- oxygen vacancy (V_O) in amorphous InGaZnO4 quenched at 3 K/ps, number of atoms: 168, sample index: 8: DFT (r2SCAN) (remark: a learned potential made the glass; not checked against measurements) all-O-site mean energy relative to the global minimum found, q = +2, each site only locally optimized 1.63 eV, spread (standard deviation) of the site energies over all O sites in charge state +2, each locally relaxed 0.63 eV
- oxygen vacancy in amorphous In–Ga–Zn–O (In:Ga:Zn = 1:1:4), number of atoms: 156, sample index: 1: DFT (r2SCAN) (remark: a learned potential made the glass; not checked against measurements) all-O-site mean energy relative to the global minimum found, q = +2, each site only locally optimized 1.58 eV, spread (standard deviation) of the site energies over all O sites in charge state +2, each locally relaxed 0.61 eV
- H_i in a-In2O3, number of atoms: 180, sample index: 6: DFT (r2SCAN) (remark: a learned potential made the glass; not checked against measurements) average site energy over all O sites, referenced to the lowest-energy configuration found, q = +1 0.96 eV, standard deviation of the energy over all O sites, charge +1 0.40 eV